Simulation summary

When the reaction N-H* + Hf(NMe2)4 → N-Hf(NMe2)3* + HNMe2 (Hf(NMe2)4 = tetrakis(dimethylamido)hafnium) at a full inhibitor layer of butyltrihydroxysilane (bound by Si(nBu)(OH)3 + NH2* → SiC4H11O3* + NH3; 3.4 per nm²), less one molecule per cell, on amorphous Si3N4 film surface with NH2 and NH site densities of 4.3 and 4.3 nm⁻², respectively (1.16 nm² cell) is calculated with r²SCAN+rVV10 (remark: not checked against measurements; its edge-sharing tetrahedra may be unusually reactive; one patch of a glass that a learned potential made; the reference layer relaxed to a lower form; the slab has a lower form), the ΔE_rxn (separated reactants → adsorbed products) is -0.18 eV.
When the etch step *NbBr3 + *Br → NbBr4(g) (the Nb is an adatom, and takes Br from the terrace) on Nb(110) with 0.8 Br per nm² on its terrace (1.23 nm² cell) is calculated with rev-vdW-DF2//r²SCAN+rVV10 (remark: not checked against measurements; the saddle may be that of another motion), the activation barrier is 0.47 eV and the reverse barrier from the adsorbed products is 0.20 eV.